A Sb-on-Te substitution in tetragonal Cd4Se3Te (space group P4/mmm, no. 123) (1 in 4) was studied in PBEsol, where its density of states within about 0.4 eV of the Fermi level equals 0.330 states/eV per atom. A Hf-on-Ta substitution (site 3 of 3) in orthorhombic Ta6NbC7 (space group Immm, no. 71) (16.7% Hf) was studied in PBEsol, where its density of states within about 0.4 eV of the Fermi level equals 0.306 states/eV per atom.